Calculated properties

DFT-PBE gives a sheet of SbVTe3Se (remark: doubtful: it includes the strain energy of another functional's geometry) an enthalpy of mixing from the two-dimensional end members SbVSe4 and SbVTe4 of the same structure type of -3.200 meV/atom.